DFT results

DFT-r2SCAN gives a (11-1)-oriented zirconium nitride fluoride surface [P21/c, No. 14] (F termination above N) an E_surf of 1.04 J/m2.

DFT-r2SCAN gives a (001)-oriented monoclinic trinickel tetraselenide surface (Se termination above Ni) an E_surf of 0.29 J/m2.

DFT-r2SCAN gives the (110) surface of Sr2Ag2Sn [C2/c] (ending in half a plane of Sr over Ag) an E_surf of 0.72 J/m2.

DFT-r2SCAN predicts that a (0001)-oriented NbHf3C2N2 surface [R-3m, No. 166] (a half layer of Hf termination above N) has an E_surf of 2.96 J/m2.

r2SCAN+U gives the (110) surface of NiB4O7 [Cmcm] (ending in BO over 3 O) an E_surf of 0.65 J/m2.

r2SCAN+rVV10 gives a (001)-oriented In3BiTe2 surface [I4/mmm, No. 139] (Te termination above In) an E_surf of 0.45 J/m2.

DFT-r2SCAN predicts that a (101)-oriented Ni2CaAs2 surface [I4/mmm, No. 139] (As termination above Ni) has an E_surf of 0.96 J/m2.

DFT-r2SCAN gives a (0001)-oriented rhombohedral chromium(III) sulfide surface (a half layer of Cr termination above 3 S) an E_surf of 0.89 J/m2.

DFT-r2SCAN predicts that a (101)-oriented RhMg2 surface [I4/mmm, No. 139] (a half layer of Rh termination above Mg) has an E_surf of 1.50 J/m2.

DFT-r2SCAN gives a (131)-oriented Sc6GeS5 surface [C2/m, No. 12] (Sc6GeS5 termination above Sc6GeS5) an E_surf of 0.67 J/m2.

r2SCAN+U gives a (021)-oriented NiCu2O4 surface [C2/c, No. 15] (a half layer of O termination above a half layer of Cu, a half layer of O and O) an E_surf of 1.04 J/m2.

DFT-r2SCAN gives a (101)-oriented NiSrGe surface [Pnma, No. 62] (Sr termination above Ge) an E_surf of 0.77 J/m2.

DFT-r2SCAN gives the (100) surface of Ni3Te2Se4 [C2/m] (ending in Te over Ni) an E_surf of 0.30 J/m2.

DFT-r2SCAN predicts that a (10-1)-oriented double perovskite TaInSr2O6 surface (O termination above O and O) has an E_surf of 1.35 J/m2.

r2SCAN+U gives the (010) surface of Ba4FeTaO8 [Cmmm] (ending in Ba2O2 over FeTaO4) an E_surf of 0.50 J/m2.

DFT-r2SCAN gives a (100)-oriented RhMg5 surface [C2/m, No. 12] (Mg termination above Mg and MgRh) an E_surf of 0.70 J/m2.

DFT-r2SCAN predicts that the (110) surface of Ti5Ge [Cmmm] (ending in half a plane of Ge over Ti) has an E_surf of 1.94 J/m2.

DFT-r2SCAN predicts that a (10-10)-oriented φ-Al10Mn3 surface (2 Al termination above 2 Al and Mn) has an E_surf of 1.37 J/m2.

r2SCAN+rVV10 predicts that the (31-3) surface of CrAsS4 [C2/m] (ending in S (out of CrAsS4) over CrAsS3 (out of CrAsS4) and CrAsS4) has an E_surf of 0.44 J/m2.

r2SCAN+rVV10 gives a (0001)-oriented Y8C3N surface [R-3m, No. 166] (4 Y termination above C3N) an E_surf of 0.96 J/m2.

DFT-r2SCAN gives a (100)-oriented AlY2Ge3 surface [Pnma, No. 62] (Ge termination above Al) an E_surf of 0.81 J/m2.

DFT-r2SCAN gives the (100) surface of Ni8Ge [I4/mmm] (ending in half a plane of Ni2Ge over 3 Ni) an E_surf of 2.25 J/m2.

DFT-r2SCAN gives a (010)-oriented MoSmO4F surface [P21/c, No. 14] (O termination above O) an E_surf of 0.48 J/m2.

DFT-r2SCAN gives the (112) surface of BiOSe [I4/mmm] (ending in Bi over Se) an E_surf of 0.38 J/m2.

DFT-r2SCAN gives the (10-10) surface of BaLaZn2Ge2 [P-3m1] (ending in half a plane of BaLa over ZnGe) an E_surf of 1.15 J/m2.

DFT-r2SCAN gives a (101)-oriented PrPS4 surface [I41/acd, No. 142] (3 S termination above 2 S) an E_surf of 0.31 J/m2.

DFT-r2SCAN predicts that a (01-12)-oriented ilmenite-type magnesium titanate surface (O termination above O and MgTi) has an E_surf of 1.34 J/m2.

r2SCAN+rVV10 predicts that a (10-14)-oriented HoRbSe2 surface [R-3m, No. 166] (Se termination above RbHo) has an E_surf of 0.47 J/m2.

DFT-r2SCAN gives a (0001)-oriented CaAs2O6 surface [P-31m, No. 162] (a half layer of Ca termination above 3 O) an E_surf of 1.20 J/m2.

DFT-r2SCAN gives a (10-10)-oriented C14 Laves phase Tc2Tb surface (Tb2Tc termination above 2 Tc) an E_surf of 1.74 J/m2.

DFT-r2SCAN gives a (110)-oriented CrSr2N3 surface [P-1, No. 2] (Sr termination above 2 N) (remark: The ionisation energy lies outside the usual range, so it may be wrong) an E_surf of 0.88 J/m2.

DFT-r2SCAN predicts that a (10-10)-oriented Sn3Ba9N2 surface [P-3m1, No. 164] (a half layer of BaSn termination above 2 Ba) has an E_surf of 0.48 J/m2.